Simulation summary

Compound & Case & Method & Remark & Quadrupole coupling C_Q of ¹⁷O [MHz] & Field-gradient asymmetry η \\
\hline
InGaZnO$_{4}$ (amorphous, low density, 5.24 g/cm³) & O atom (neighbours In at 2.12 Å (which has 4 O), In at 2.15 Å (5 O), Zn at 2.15 Å (4 O); 2.22 Å from the defect) at an O vacancy (charge +2; the missing O was bonded to 1 In, 1 Ga and 1 Zn; nearest metals In at 1.8 Å, Zn at 2.1 Å, Ga at 2.5 Å, Zn at 2.8 Å and Zn at 3.1 Å) & DFT (r2SCAN) & such values missed their lab check; a learned potential made the glass; includes a lasting rearrangement of the glass; the sign means little, as η is near 1 & -4.74 & 0.89 \\